rev-vdW-DF2 on r2SCAN+rVV10 geometries gives one Ag atom on free-standing monolayer h-BN with a four-atom hole (one B and its three neighbours) (remark: not checked against measurements; leaving the opening costs more; this method shows no barrier at that structure) a permeation barrier across the sheet, referenced to the lowest-energy site of -0.01 eV.

RPBE on r2SCAN+rVV10 geometries predicts that single Mo atom on freestanding 1T-TiS₂ monolayer with one S vacancy in the top S layer (remark: not checked against measurements; assumes that the spin changes freely) has a permeation barrier across the sheet, referenced to the lowest-energy site of 1.59 eV.